DFT results

crystal & symmetry & system & method & E$_{form}$ [eV/atom] \\
\hline
W$_{2}$MoS$_{3}$Se$_{3}$ & Cm, No. 8 & two-dimensional structure, 1 layer & PET-OMat-S+D3(BJ) (machine-learned potential) & -0.7 \\